First-principles data

Q: What does r²SCAN give for Li2YScC2 (P-4m2)?
A: The volume is 13.8 Å³ per atom.

Task: estimate the r²SCAN result for Ni2ZnAl (Fm-3m).
Answer: volume 11.7 Å³ per atom

Q: What does r2SCANh give for LiNbO2F2 (Pc)?
A: The volume is 11.3 Å³ per atom.

Q: What does r²SCAN give for Li2Ca5Sc4O10 (R-3m)?
A: The volume is 13.0 Å³ per atom.